DFT results

| formula | symmetry | system | theory | result |
|---|---|---|---|---|
| monoclinic Cs₂Rb₄Au₆SbAs₃ | Pm | - | r2SCAN0 | calculated band-gap energy 2.42 eV |
| MgLa2Cu4Si3 | C222 | Zn substituting for Si (5-fold site), 1 in 9 | LDA | electronic density of states near the Fermi level (within about 0.4 eV) 0.475 states/eV per atom |